Simulation summary

the gas-phase dissociation Ta(NtBu)H⁺ → Ta(NtBu) + H⁺ was studied in ωB97M-V//ωB97X-D3(BJ) (remark: not checked against measurements), where its 0 K dissociation energy equals 9.36 eV.
Within ωB97M-V//ωB97X-D3(BJ), the gas-phase dissociation Sn(OH)(dmamp)⁺ → Sn(OH) + dmamp⁺ (rearranged) (dmamp: 1-dimethylamino-2-methyl-2-propoxo) (remark: not checked against measurements) is found to have a 0 K dissociation energy of 1.07 eV.
the gas-phase dissociation GeCpMe3⁺ → GeMe3⁺ + Cp was studied in ωB97M-V//ωB97X-D3(BJ) (remark: not checked against measurements), where its 0 K dissociation energy equals 1.38 eV.
Within ωB97M-V//ωB97X-D3(BJ), the gas-phase dissociation IrCp(cod)⁻ → Ir(cod)⁻ + Cp (cod: 1,5-cyclooctadiene) (remark: not checked against measurements; the ion is at best metastable) is found to have a 0 K dissociation energy of 3.93 eV.
Within ωB97M-V//ωB97X-D3(BJ), the gas-phase reaction TiOCl⁻ → TiCl⁻ + O (remark: not checked against measurements) is found to have a 0 K dissociation energy of 7.14 eV.
the gas-phase dissociation ReO2(NH2)⁻ → ReO2 + NH2⁻ was studied in ωB97M-V//ωB97X-D3(BJ) (remark: not checked against measurements), where its 0 K dissociation energy equals 5.67 eV.
Within ωB97M-V//ωB97X-D3(BJ), the gas-phase dissociation GeMe3(dmae)⁺ → GeMe2(dmae)⁺ + CH3 (dmae: 2-dimethylaminoethoxo) (remark: not checked against measurements) is found to have a 0 K dissociation energy of 0.57 eV.
SiF3(SH)⁺ → SH⁺ + SiF3 (gas phase) was studied in ωB97M-V//ωB97X-D3(BJ) (remark: not checked against measurements), where its 0 K dissociation energy equals 3.95 eV.
the gas-phase dissociation BBr3(thf)⁺ → BBr3 + THF⁺ (thf: tetrahydrofuran) was studied in ωB97M-V//ωB97X-D3(BJ) (remark: not checked against measurements), where its 0 K dissociation energy equals 1.24 eV.
the reaction CF3COOH⁺(g) → CF2C(O)OH⁺(g) + F(g) (parent molecule: trifluoroacetic acid) was studied in ωB97M-V//ωB97X-D3(BJ) (remark: not checked against measurements), where its 0 K dissociation energy equals 2.48 eV.
Within ωB97M-V//ωB97X-D3(BJ), the gas-phase dissociation SiCl2(SMe2)⁺ → SiCl(SMe2) + Cl⁺ (remark: not checked against measurements) is found to have a 0 K dissociation energy of 9.69 eV.
Within ωB97M-V//ωB97X-D3(BJ), the gas-phase dissociation ZnCl(StBu)⁻ → Zn(StBu)⁻ + Cl (remark: not checked against measurements) is found to have a 0 K dissociation energy of 3.67 eV.
the gas-phase dissociation SiH3SiH⁺ → SiH⁺ + SiH3 was studied in ωB97M-V//ωB97X-D3(BJ) (remark: not checked against measurements), where its 0 K dissociation energy equals 2.16 eV.
the Mo + F⁺ dissociation channel of gas-phase MoF⁺ was studied in ωB97M-V//ωB97X-D3(BJ) (remark: not checked against measurements), where its 0 K dissociation energy equals 14.43 eV.
the gas-phase reaction RhO(OH)⁻ → Rh(OH)⁻ + O was studied in ωB97M-V//ωB97X-D3(BJ) (remark: not checked against measurements; a ground state's spin is unsure; spin-contaminated), where its 0 K dissociation energy equals 5.27 eV.
the gas-phase dissociation SiH(NMe2)2⁺ → SiH(NMe2) + NMe2⁺ was studied in ωB97M-V//ωB97X-D3(BJ) (remark: not checked against measurements; a ground state's spin is unsure; the ion is taken intact, though it has a lower isomer), where its 0 K dissociation energy equals 5.56 eV.